Calculated properties

formula, space group, system, theory, remark, result
trigonal Re2Mo2S3Te5, "P3m1, trigonal", at 0.5 GPa, HSE03, -, net magnetic moment 0.08 μB per atom
orthorhombic PtTbC2, "Amm2, orthorhombic", +2% uniaxial strain along [100], DFT (PBEsol), -, "density of states within about 0.2 eV of the Fermi level 1.935 states/eV per atom; mean Fermi velocity 0.669 10⁵ m/s; spin polarisation near the Fermi level -89.74 %; largest spin moment on one atom 5.741 μB; energy relative to the unstrained cell 2.644 meV/atom; uniaxial stress, positive in tension 2.904 GPa"
orthorhombic Al2Ti, "Cmmm, orthorhombic", at 1.5 GPa, r2SCAN meta-GGA, -, density of states within about 0.2 eV of the Fermi level 0.399 states/eV per atom
CoNiAl2, Pmma, +1% biaxial strain in the (010) plane, DFT (PBEsol), -, volume 11.6 Å³ per atom
Sn6CO2, P-31m, -, HISS, -, density of states within about 0.2 eV of the Fermi level 0.283 states/eV per atom
trigonal Hg6S4SeTe, "P3m1, trigonal", "-3% uniaxial strain along [11-20], other dimensions held", r2SCAN+rVV10, -, computed band gap 0.00 eV
monoclinic Sn3STe2, "C2/m, monoclinic", on the lattice of Ge3STe2, HSE06 hybrid DFT, -, computed band gap 0.00 eV
WSSe, Pm, +2.25% uniaxial strain along [001], GFN1-xTB (tight binding), doubtful: it relaxed to a cell whose proportions differ from the given one's by over 8%, mean electron effective mass 0.78 electron masses
tetragonal Pb3Ru4Mn, "I4/mmm, tetragonal", -0.8% biaxial strain in the (001) plane, r2SCAN meta-GGA, -, strain normal to the (001) plane 0.743 %
MoSn2S2Se4, P3m1, at 3 GPa, HSE06 hybrid DFT, -, density of states within about 0.2 eV of the Fermi level 0.082 states/eV per atom
tetragonal Ni2IrTiGe2, "P4mm, tetragonal", -, PET-OMat-S (machine-learned potential), -, elastic constant C44 43.84 GPa; Poisson's ratio (Hill average) 0.372; longitudinal speed of sound in a polycrystal 4.930 km/s; transverse speed of sound in a polycrystal 2.225 km/s; elastic Debye temperature 311.4 K
RbKCuP, P21/m, -, PET-OMat-S (machine-learned potential), -, lowest optical phonon at the zone centre (negative if imaginary) 56.50 cm⁻¹
Sn3Te4, R-3m, +1.5% biaxial strain in the (0001) plane, r2SCAN+rVV10, -, volume 33.4 Å³ per atom
wurtz-stannite CZSiS, -, +1.5% uniaxial strain along [001], DFT (PBEsol), -, "median energy of the optical transitions 5.366 eV; energy relative to the unstrained cell 1.721 meV/atom; uniaxial stress, positive in tension 2.179 GPa"
cubic TlAuPd2, "Pm-3m, cubic", -, DFT (PBEsol), doubtful, energy relative to the Fm-3m order 39.11 meV/atom
cubic perovskite strontium metasilicate, -, -, r2SCAN meta-GGA, -, mean electron effective mass 0.33 electron masses